Mn2MoO2(BO3) (Pbam) by r2SCAN+U -> mass per unit volume 4.97 g/cm^3, energy above the convex hull of competing phases -26 meV atom⁻¹
orthorhombic WCs2O3Te (Cmc2_1, #36) by r2SCAN+rVV10 -> total magnetic moment per atom 0.00 μB/atom